First-principles data

1. a-In-Ga-Zn-O (In:Ga:Zn = 1:3:6) containing an H_i defect, hydroxyl on Zn and In (O–metal distances 2.01 and 2.24 Å in that order), charge -1, closest O to H outside the hydroxyl at 1.78 Å: DFT-r2SCAN (remark: a learned potential made the glass; this method's wavenumbers just missed their lab check) O-H stretching frequency in the harmonic approximation 3404 1/cm, O–H bond distance 0.980 Å, net atomic charge of H from Bader analysis 0.60 e
2. bare Ru(0001) surface, (cyclopentadienyl)tris(dimethylamido)hafnium adsorbed on a full inhibitor layer of trimethoxy(propyl)silane (bound by Si(nPr)(OMe)3 → SiC6H15O3* + ½ H2; 1.9 per nm²), surface cell area 1.57 nm²: r2SCAN+rVV10 (remark: not checked against measurements) energy change on adsorption of the intact molecule (negative if bound) -0.79 eV